DFT results

- [Ge(HPO4)(H2PO4)(OH)3(H2O)]2- in aqueous media, octahedral, singlet, ligand bound by 2 phosphoryl O, protonated at phosphoryl O ×3; ligand, in any protonation state: phosphate: ωB97M-V/SMD//B3LYP-D4 with no outer waters IAO partial charge of Ge 1.68 e, q_IAO(HPO4 ligand) -1.35 e, q_IAO(H2PO4 ligand) -0.92 e, mean IAO partial charge on the OH ligands -0.51 e, q_IAO(H2O ligand) 0.11 e, partial charge on the most positive H atom from intrinsic atomic orbital analysis 0.426 e
- a regular Ge-Ge bond near the interface of nitrided GeO2 on Ge(001), 0.1 Å into the amorphous GeO2 from interface 2, at a site bonded to 3 Ge + 1 O: hybrid DFT (HSE06) (remark: one site in one model) net spin moment of the cell at charge -2 0.00 Bohr magnetons, shortest distance across the site, Ge-Ge (charge state -2) 2.49 Å
- mono-H-terminated Si(100)-(2×1) (one H bonded to each dimer atom), etch step Cl(g) → Cl (on its neighbour Si), with the surface's Si-Si parted (the first reaction of Cl• near the Si-Si back bond of (*Si)2(*SiH)SiCl), cell area 1.18 nm²: r2SCAN+rVV10 (remark: its electronic state is in doubt; the etchant has already bound at the start; the saddle may be that of another motion; without the halogen atom's spin-orbit coupling) ZPE correction to the transition-state energy (vs. separated reactants) 0.00 eV
- aluminium arsenide (F-43m), uniaxial tension along [100] superimposed on a constant hydrostatic tensile stress of 2 GPa, other stress components relaxed, stress and strain relative to the hydrostatic state: DFT (r2SCAN) strain enthalpy at 30% tensile strain 538.7 meV/atom, strain enthalpy at 32.5% tensile strain 618.9 meV/atom, strain enthalpy at 35% tensile strain 699.4 meV/atom, strain enthalpy at 37.5% tensile strain 779.3 meV/atom, strain enthalpy at 40% tensile strain 856.5 meV/atom
- reaction SiN(CH3)2* + H* → HN(CH3)2* + Si* on Sc/Si-terminated ScSi(010) (axes c < a < b): rev-vdW-DF2 (remark: a lower path, on which other bonds change too, may exist) TS N···Si distance (bond cleavage) 1.97 angstrom, N-H bond length in the transition state (forming bond) 1.41 angstrom, imaginary frequency of the transition state (magnitude, rigid slab) 1278 cm-1, net charge on the adsorbate at the saddle point (Bader partitioning) -0.88 e, zero-point energy contribution to the forward activation barrier -0.03 eV
- zinc-blende GeSi, O incorporated on the Ge sublattice, q=-1, 1 unpaired electron, O off its site, interstitial-plus-vacancy-like, ordered cell, phonon–free-carrier scattering off, defect density 1×10²⁰ cm⁻³: r2SCAN + T-matrix and Boltzmann transport (remark: this method missed its lab check on dopants that give free carriers; leaves out scattering by the defect's spin or reorientation; the real, disordered material conducts heat much less well) average phonon-defect relaxation rate 1/τ at 0.5 THz, mass mismatch only 0.0058 ns⁻¹, average phonon-defect relaxation rate 1/τ at 1 THz, mass mismatch only 0.092 ns⁻¹, average phonon-defect relaxation rate 1/τ at 1.5 THz, mass mismatch only 0.47 ns⁻¹, average phonon-defect relaxation rate 1/τ at 2 THz, mass mismatch only 1.6 ns⁻¹, average phonon-defect relaxation rate 1/τ at 3 THz, mass mismatch only 13 ns⁻¹, average phonon-defect relaxation rate 1/τ at 4 THz, mass mismatch only 54 ns⁻¹
- amorphous 3:2:1 indium-gallium-zinc oxide, O atom (bonded to 1 In, 2 Ga and 1 Zn at 1.85 to 2.15 Å), defect-free, melt-quenched sample 4: HSE06 on r2SCAN geometries (remark: such values missed their lab check; a learned potential made the glass) C_Q(¹⁷O) -3.24 MHz
- gas-phase reaction between SiH(CH3)3 and atomic Br yielding SiH(CH2)(CH3)2 and HBr by abstraction: ωB97X-D3(BJ) new Br–H bond length in the second product 1.42 angstrom, Mayer bond order (MBO) of the newly formed Br–H bond in the second product 0.99, Hirshfeld charge of the bromine atom in the second product -0.10 e
- pristine (-111) facet of m-ZrO2, F atom (bonded to C, and to Zr of the surface) of intact adsorbed CHF3, 0.75 nm⁻² coverage: PBEsol ΔSCF on r2SCAN+rVV10 geometries (remark: its lab check passed, but had no case like this) EB(F 1s) (adsorbate-free surface E_vac = 0, calibrated to one experimental line) 693.64 eV
- Ga2O3 (amorphous), O atom (bonded to 4 Ga at 1.86 to 2.25 Å), defect-free, melt-quenched sample 7: HSE06 on r2SCAN geometries (remark: such values missed their lab check; a learned potential made the glass) C_Q(¹⁷O) -4.33 MHz
- aluminium nitride, Si incorporated on the N sublattice, charge state +1, 2 unpaired electrons, free-carrier scattering neglected, defect concentration 1 × 10²⁰ cm⁻³, directionally averaged: r2SCAN + T-matrix and Boltzmann transport (remark: this method missed its lab check on dopants that give free carriers; the defect's scattering is probably a little low; leaves out scattering by the defect's spin or reorientation) lattice thermal conductivity reduction at 300 K 73 %, defect contribution to the thermal resistivity at 300 K 8.0 m K/kW
- H3O⁺-assisted Si–N scission of Si(OSiH3)(NH2)2-NHSiH3 (SiON cluster model) by H3PO4 in water, associative route in 1 M pre-associated etchant with 3 extra explicit solvent waters, an alternative to the lowest-lying route located: PBE0-D3(BJ)/SMD//B3LYP-D4 (remark: this method missed its lab check; ωB97M-V's Si-N barriers are far below those from measured etch rates) Gibbs free energy barrier at 25 °C (largest rise from the reactants or any preceding minimum) 42.5 kJ/mol
- La_Ta in an amorphous-Ta2O5 stack between TiN(001) electrodes carrying 5.2×10¹⁴ additional O per cm², 2.9 Å from the outermost atomic plane of the electrode at interface 1, coordinated by 1 N and 6 O, 8.6×10¹³ cm⁻²: DFT-PBEsol (remark: one site in one model; includes a wider rearrangement of the stack; not checked against measurements) formation energy at the electrode's Fermi level (against double hcp La and bcc Ta) -1.34 eV
- water-induced Si–C bond rupture facilitated by aqueous NH3 in the organosilicate low-k model compound Si(OSiH3)(OH)2-CH3, 3 added explicit waters, c(etchant) = 1 mol/L, along the associative path: ωB97M-V/SMD//B3LYP-D4 (remark: this method missed its lab check) Eel(reactant complex) − Eel(separated reactants) -43.7 kJ/mol, electronic energy of the first transition state (Si–O bond formation with hydrogen transfer) with respect to the isolated reactants 4.7 kJ/mol, Eel(adduct intermediate) − Eel(separated reactants) -16.5 kJ/mol, ΔE(TS2, Si–C cleavage + H transfer) vs. separated reactants 96.9 kJ/mol, ΔE_elec of the product complex vs. separated reactants -125.3 kJ/mol
- amorphous HfO2 on an amorphous Al2O3 substrate, O atom (bonded to 1 Al at 1.75 Å and 2 Hf at 2.08 to 2.13 Å; 2.1 Å from the defect's centre; 0.6 Å into the amorphous Al2O3 from the interface) at an O vacancy (charge +2; 1.9 Å into the amorphous Al2O3 from the interface) in a stack: r2SCAN ΔSCF on HSE06 geometries (remark: atoms' shifts narrowly missed their lab check; one small model of the interface; includes a wider rearrangement of the stack) O 1s CLS vs. mean BE inside defect-free a-Al2O3 -0.08 eV
- a-InGaO (In:Ga = 1:2), O atom (bonded to 1 In and 2 Ga; 2.51 Å from the defect) at an O vacancy (charge +2; the missing O was bonded to 1 In and 2 Ga; nearest metals Ga at 1.7 Å, Ga at 2.0 Å, In at 2.5 Å, Ga at 3.0 Å and Ga at 3.0 Å): LAK on r2SCAN geometries (remark: such values missed their lab check; a learned potential made the glass) C_Q(¹⁷O) 4.51 MHz
- 4H-carborundum (P63mc), complex formed by Be incorporated on the Si sublattice and F incorporated on the C sublattice, 4H polytype, charge 0, spin 1/2, on the hexagonal site of Si and the quasi-cubic site of C, about C1 symmetry, nucleus: Si with 3 C at 1.85 to 1.86 Å, with the most spin: hybrid DFT (HSE06) (remark: this charge is never the stable one) atomic spin population (Voronoi partitioning) 0.440 electrons, s-projected spin magnetization within the atom's PAW sphere 0.036 electrons, PAW-sphere p spin population of the atom 0.187 electrons, atomic d spin population ρd (PAW sphere) 0.001 electrons
- monoclinic hafnium(IV) oxide (P21/c), complex formed by N incorporated on the O sublattice and a vacant O site, O sites: CN = 4 to Hf, d_avg = 2.20 Å, and CN = 3 to Hf, d_avg = 2.08 Å, M = 1 μB (q = 0), 0 μB (q = -1), metastable at q = -1: DD-r2SCAN ΔQ in the one-dimensional configuration coordinate diagram (0/-1) 3.25 amu^½ Å, peak atomic displacement for the 0/-1 charge-state pair 0.16 angstrom
- GaF3(01-12) with an extra GaF3 formula unit, ligand transfer F* + AlCl(CH3)2 → CH3* + AlFCl(CH3), which hands CH3 to the added Ga atom (originally bonded to 6 F), cell area 2.01 nm²: transition-state theory on HSE06-D3(BJ)//r2SCAN+rVV10 (remark: r2SCAN+rVV10 missed its lab check on barriers; a higher saddle may lie on the way; a lower path may exist; the barrier may be largely the molecule's release from another site) log10 k (k in s⁻¹) at 150 °C, starting from the adsorbed state -7.7, log10 k (k in s⁻¹) at 250 °C, starting from the adsorbed state -3.9, log10 k (k in s⁻¹) at 350 °C, starting from the adsorbed state -1.2
- BP (space group F-43m) doped with Ge to 1.3×10²¹ cm⁻³ (3.12% substitution of B), periodic charge-neutral doping, pristine r2SCAN lattice constants, SOC not included: DFT (r2SCAN) (remark: the same calculation in HSE06 missed its lab check) m*_opt (undoped host, rigid bands, same electron concentration) 0.414 mₑ, unscreened plasma frequency ħω_p (rigid-band model of the undoped host, same electron density) 2.11 eV
- amorphous SiO2 with 4.1 F per nm², etch step (*O)SiF3 + Cl(g) → *O• + SiClF3(g) (Cl• breaking the last Si-O back bond, from the Si side; once the site has reacted with 2 HF), at a site where one Si atom starts bonded to F at 1.56, F at 1.57, F at 1.57, O at 1.60 Å, 1.45 nm² cell: transition-state theory on rev-vdW-DF2//r2SCAN+rVV10 (remark: r2SCAN+rVV10 missed its lab check on barriers; one patch of a glass that a learned potential made; one site of one small amorphous model; semilocal DFT tends to lower or remove radicals' barriers; the products lie above the transition state; the surface is metastable, as it has a lower form; without the halogen atom's spin-orbit coupling) lg(r/s⁻¹) per free surface site at 25 °C, starting from the gas at a pressure of 1 Torr -13.3, lg(r/s⁻¹) per free surface site at 250 °C, starting from the gas at a pressure of 1 Torr -5.9, lg(r/s⁻¹) per free surface site at 600 °C, starting from the gas at a pressure of 1 Torr -1.9
- the reaction Zr(CH3O)(MeCp)2* → Zr(MeCp)2* + CH3O* on Si-terminated ZrSi2(021) (axes c < a < b): harmonic transition-state theory on RPBE//rev-vdW-DF2 (remark: the barrier may be far too high, as the top wasn't joined to the reactant; no saddle, as the path falls straight to the products) log10(kf/s⁻¹) at 200 °C 1.6, log10(kf/s⁻¹) at 300 °C 3.5, log10(kf/s⁻¹) at 400 °C 4.9, lg(k_rev/s⁻¹) at 300 °C, site-normalised, unit coverages -2.5
- elementary step SiCl4* → SiCl3* + Cl* on the Pt-precovered (10.1 per nm²) Si-terminated PtSi(011) surface, axes b < a < c, A = 1.58 nm²: rev-vdW-DF2 (remark: this method missed its lab check on clean surfaces' barriers) activation energy from the adsorbed reactant 0.24 eV, energy of the activated complex relative to the reactant in the gas phase -0.37 eV
- Janus monolayer Si2STe of SnS type with Si–S in the top sublayer and Si–Te in the bottom sublayer, after relaxation of an initially polar structure: DFT (LDA) (remark: not checked against measurements; another form is lower than the polar one) in-plane lattice constant along armchair 4.128 angstrom, lattice constant along the zigzag direction 3.796 angstrom, height difference h between the uppermost and lowermost atomic planes 2.61 angstrom, off-center displacement of the metal ions along the armchair axis 0.378 angstrom, step in the planar-averaged electrostatic potential, upper vacuum minus lower -0.252 V
- the reaction Rh(CH2CHCHCH2)(Cp)* + O* → Rh(CH2CHCCH2)(Cp)* + OH* on Rh(111) precovered with 10.2 O per nm², 1.57 nm² cell: rev-vdW-DF2 (remark: this method missed its lab check on clean surfaces' barriers; the barrier may be too high, as the path starts above the reactants' lowest state; the clean surface was searched harder than the layer; the clean surface's cell may differ in width; it binds differently on the clean surface) change in transition-state energy from the clean surface, with both energies relative to the gas 2.50 eV
- amorphous SiO2 on amorphous InGaZnO4, O atom (bonded to 1 O at 1.45 Å and 2 Ga at 2.00 to 2.15 Å; 3.5 Å from the defect's centre; 5.2 Å into the amorphous InGaZnO4 from the interface) at a Ga vacancy with added 2 H (charge +1; 2.1 Å into the amorphous InGaZnO4 from the interface) in a stack: hybrid DFT (HSE06) (remark: one small model of the interface; includes a wider rearrangement of the stack; an unsure alignment; atoms move off their sites) net charge on O from ground-state IAO population analysis -0.39 e
- InGaZnO4 (P2/m), N on O's site next to a vacancy of Zn, with its cations ordered, on the O site with 2 Ga + 2 Zn neighbours at a mean 1.99 Å, net spin 2 μB at charge +1 and 1 μB at charge 0: DFT (r2SCAN) (remark: one charge is never the lowest (negative U); from an extrapolated curve; such values missed their lab check) reorganization energy in charge state 0, from the optimized geometry of charge state +1 1.24 eV, Huang–Rhys factor for lattice relaxation after the charge-state change +1 → 0, evaluated in charge state 0 36
- sapphire (aluminum(III) oxide), complex formed by Mg incorporated on the Al sublattice and Zn incorporated on the Al sublattice, charge -1, spin 1/2, about C1 symmetry, nucleus: Al with 6 O at 1.86 to 1.97 Å, 1.86 Å from the atom with the most spin: PBEsol on HSE06 geometries (remark: HSE06, which gave the structure, may spread the hole too far; the isotropic part lacks core polarization) isotropic ²⁷Al HFCC -10.5 MHz, b(²⁷Al) = (A∥ − A_iso)/2 0.55 MHz
- the reaction CH3CH2I* → CH3CHI* + H* on Mo(110) precovered with 10.7 CO per nm², 1.12 nm² cell: RPBE//rev-vdW-DF2 (remark: the clean surface's value is doubtful) change in transition-state energy from the clean surface, with both energies relative to the gas 3.35 eV
- niobium subnitride (P-31m), Ta diffusion by exchange with a vacancy, on the Nb sublattice, in a pair with one Nb vacancy: PBEsol on r2SCAN geometries (remark: not checked against measurements) vacancy–solute binding energy, positive for attraction 0.03 eV
- the reaction SiH3Cl* → SiH3* + Cl* on Si-terminated NbSi2(10-12) precovered with 13.7 Si per nm², 1.53 nm² cell: harmonic transition-state theory on r2SCAN+rVV10//rev-vdW-DF2 (remark: the same calculation in rev-vdW-DF2 missed its lab check on clean surfaces' barriers; the surface itself rearranges; the layer has a lower arrangement that the search missed) lg(k_rev/s⁻¹) at 300 °C, site-normalised, unit coverages -3.3
- alpha-GeSe (Pnma), C on Se's site: DD-RSH-CAM (remark: may be too deep) trap level Et − Ev (-2/-1) 0.42 eV